substitutional carbon (C_O) near the interface in an amorphous Al$_{2}$O$_{3}$-on-InGaZnO$_{4}$ stack, both layers amorphous (z = 0.1 Å into amorphous InGaZnO$_{4}$, with z = 0 at interface 2) was studied in HSE06 hybrid DFT (remark: one site in one model; one charge is only metastable; the glass itself may hold the carrier; this method missed its lab check), where its transition level above valence band of amorphous InGaZnO4 (0/-2) equals 3.48 eV and its transition level above valence band of amorphous InGaZnO4 (-1/-2) equals 3.17 eV.
N on O's site near the interface of amorphous SiO2 on amorphous InGaZnO4 (1.3 Å into the amorphous InGaZnO4 from interface 1) was studied in HSE06 hybrid DFT (remark: one site in one model; a metastable level; this method missed its lab check), where its transition level above valence band of amorphous InGaZnO4 (+1/0) equals 1.27 eV.
substitutional gallium (Ga_Hf) near the interface in an amorphous HfO$_{2}$-on-InGaZnO$_{4}$ stack, both layers amorphous (1.7 Å from interface 2 in a-HfO$_{2}$, coordinated by 6 O) was studied in HSE06 hybrid DFT (remark: one site in one model; a metastable level; involves a charge at which the stack's own anions bond to each other; this method missed its lab check), where its transition level above valence band of amorphous InGaZnO4 (+1/0) equals 2.17 eV, its transition level below conduction band of amorphous InGaZnO4 (+1/0) equals 0.45 eV, its transition level above valence band of amorphous HfO2 (+1/0) equals 1.69 eV and its transition level below conduction band of amorphous HfO2 (+1/0) equals 3.87 eV.